DFT results

Task: estimate the DD-PBE0 on HSE06 geometries result for the Vac_N-Vac_B complex in boron nitride (BN) in F-43m (+2 charge state, spin-1, near-C_3v symmetry).
Answer: integrated spin density summed over all B sites -0.03 electrons and integrated spin density summed over all N sites 2.03 electrons

Q: What does DD-PBE0 on HSE06 geometries give for the H_i-B_Si complex in α-quartz silicon dioxide (defect charge +1, electron spin 1/2, point symmetry ~C1) (remark: HSE06, which gave the structure, may spread the hole too far)?
A: The integrated spin density summed over all B sites is -0.02 electrons, the integrated spin density summed over all H sites is 0.00 electrons, the integrated spin density summed over all O sites is 1.03 electrons and the integrated spin density summed over all Si sites is -0.01 electrons.